Calculated properties

SrRuPdGe2 (I-4m2, no. 119) / r2SCAN / mean Bader charge (Sr) 1.40 e / mean Bader charge (Ru) -0.45 e / mean Bader charge (Pd) -0.59 e / mean Bader charge (Ge) -0.19 e